Pr2SbO5F [P21/c] by r2SCAN => minimum Sb–O interatomic distance 1.94 Å, minimum Pr–O interatomic distance 2.42 Å, minimum Pr–F interatomic distance 2.46 Å
Sr$_{2}$NiV$_{11}$O$_{22}$ [Pm] by r²SCAN+U => minimum V–O interatomic distance 1.75 Å, minimum Ni–O interatomic distance 1.89 Å, minimum Sr–O interatomic distance 2.69 Å
Ag$_{3}$MnPd$_{3}$O$_{8}$ [C2/m] by r2SCAN => minimum Mn–O interatomic distance 1.90 Å, minimum Pd–O interatomic distance 2.02 Å, minimum Ag–O interatomic distance 2.08 Å
ThCr2Si2-type NpCo$_{2}$Si$_{2}$ by r2SCAN => minimum Co–Si interatomic distance 2.27 Å, minimum Np–Si interatomic distance 3.02 Å